{"compound": "SnIn2Cu6Rh3", "space_group": "No. 12", "method": "vdW-DF-cx", "remark": "doubtful: it includes the strain energy of another functional's geometry", "E_form [eV atom⁻¹]": -0.17}
{"compound": "Rh2RuCuHf8", "space_group": "No. 139", "method": "r²SCAN+SOC", "E_form [eV atom⁻¹]": -0.48}
{"compound": "TaLaSr2O6", "space_group": "No. 148", "method": "vdW-DF-C09", "remark": "doubtful: it includes the strain energy of another functional's geometry", "E_form [eV atom⁻¹]": -3.42}
{"compound": "AgCa2", "space_group": "No. 139", "method": "LDA", "E_form [eV atom⁻¹]": -0.22}
{"compound": "Au3V2Nb", "space_group": "No. 123", "method": "SCAN", "E_form [eV atom⁻¹]": -0.16}
{"compound": "Hg3Zn3Se3STe2", "space_group": "Cm", "method": "PET-OMat-S (machine-learned potential)", "E_form [eV atom⁻¹]": -0.37}
{"compound": "ZnK3F6", "space_group": "No. 2", "method": "vdW-DF-C09", "E_form [eV atom⁻¹]": -2.63}
{"compound": "PbCdAg2Te4", "space_group": "No. 121", "method": "HSE06", "E_form [eV atom⁻¹]": -0.26}
{"compound": "Sc2RuPt", "space_group": "P4/mmm", "method": "AM05", "E_form [eV atom⁻¹]": -0.90}
{"compound": "ZrPbK2Te4", "space_group": "No. 10", "method": "SevenNet-0 (machine-learned potential)", "E_form [eV atom⁻¹]": -0.91}
{"compound": "Pb2Au2La", "space_group": "No. 139", "method": "MS2", "remark": "doubtful: it includes the strain energy of another functional's geometry", "E_form [eV atom⁻¹]": -0.34}
{"compound": "ordered K0.5Li0.5AlSi", "space_group": "No. 99", "method": "LDA", "E_form [eV atom⁻¹]": -0.12}